Simulation summary

the reaction CH2CC* + O* → CHCC* + OH* on Mo(111) | rev-vdW-DF2 (remark: not checked against measurements) | reaction energy with each species adsorbed separately: 0.61 eV
bare Ru(0001) surface, reaction Ru(tmm)(CO)3 → C7H5O3Ru* + H* (by C-H scission; Ru(tmm)(CO)3 = tricarbonyl(trimethylenemethane)ruthenium) at a full inhibitor layer of 1,2,4-triazole (bound by triazole → C2H3N3*; 3.8 per nm²), less one molecule per cell,, 1.57 nm² supercell | r2SCAN+rVV10 (remark: not checked against measurements; the inhibitors move aside, over an unknown barrier) | energy of the adsorbed products relative to the separated reactants: -2.10 eV